Computed values

With r2SCAN with HSE06 band edges, we obtain for interstitial rubidium in rubidium hafnium fluoride RbHfF5 (space group Cmce, No. 64) (remark: further charges may be stable) a zero phonon line (hole capture at charge 0) of 7.39 eV, a relaxation energy (hole capture at charge 0) of 1.58 eV, a mean phonon energy (hole capture at charge 0) of 54 meV, a classical barrier to nonradiative capture (hole capture at charge 0) of 5.35 eV, an emission peak if radiative (hole capture at charge 0) of 5.81 eV and an emission width at 300 K (hole capture at charge 0) of 0.78 eV.
With DFT (r2SCAN), we obtain for the (110) surface of Y3GaS6 (space group Cmc21) (ending in S over Y, S and S) a filled surface states above valence top of 0.88 eV and a tensile surface stress averaged over directions of 0.4 N/m.
Calculations on a vacancy on the oxygen sublattice in potassium tellurite (K2TeO3) (space group P-3, No. 147) with r2SCAN with HSE06 band edges yield a unpaired electrons (charge +2) of 0.00, a unpaired electrons (charge +1) of 1, a unpaired electrons (charge 0) of 0.00 and a unpaired electrons (charge -1) of 1.
Calculations on a (010)-oriented surface of iron(III) tantalate (FeTaO4) (space group P2/c, No. 13) (outermost layer 2 O, subsurface Fe) with r2SCAN+U yield a moment within spheres of topmost atoms (Fe) of 3.82 μB.
With DFT (r2SCAN), we obtain for a (001)-oriented surface of lanthanum palladium antimonide LaPd4Sb (space group Cmmm, No. 65) (outermost layer LaPd2, subsurface Pd2Sb and, on the other side, outermost layer Pd2Sb, subsurface LaPd2) a mean surface energy of 1.21 J/m² and a mean tensile surface stress averaged over directions of 1.5 N/m.
Calculations on interstitial tin in tin(II) oxide carbodiimide (Sn2O(CN2)) (space group Pccn, No. 56) with r2SCAN with HSE06 band edges (remark: further charges may be stable) yield a transition level above valence band (+2/0) of 0.59 eV, a transition level below conduction band (+2/0) of 1.41 eV, a transition level above valence band (0/-2) of 1.64 eV and a transition level below conduction band (0/-2) of 0.36 eV.
Calculations on a randomly substituted solid solution of B0.933Pd0.067N (space group P63/mmc, No. 194) with r2SCAN+rVV10 (remark: The cell didn't keep the structure that is given, since its atoms moved up to 1.4 Å from their sites and it was strained by 8%, so its values are those of a distorted form) yield an energy of formation of -1.1 eV per atom.
Calculations on a (100)-oriented surface of CuAu-ordered In0.5Al0.5As (space group P-4m2, No. 115) (outermost layer InAs, subsurface AlAs, from the bulk band edges) with r2SCAN+rVV10 yield an electron affinity of 4.0 eV.
With hybrid DFT (HSE06), we obtain for the silicon-titanium pair (Si_In–Ti_In) in bixbyite indium(III) oxide a transition level above valence band (+3/+2) of 0.24 eV and a transition level below conduction band (+3/+2) of 2.37 eV.
Calculations on a (100)-oriented surface of C2H6O6P2Pu (space group P21/c, No. 14) (outermost layer H, subsurface 2 H) with r2SCAN+rVV10 yield a moment within spheres of topmost atoms (Pu) of 3.54 μB.
Calculations on a (310)-oriented surface of skutterudite iridium triarsenide (outermost layer half a plane of Ir, subsurface As, from the bulk band edges) with DFT (r2SCAN) yield an electron affinity of 3.8 eV.
Calculations on a (010)-oriented surface of indium gallium arsenide InGa2As3 (space group Cc, No. 9) (outermost layer InGaAs, subsurface As, from the bulk band edges) with hybrid DFT (HSE06) yield an electron affinity of 4.2 eV.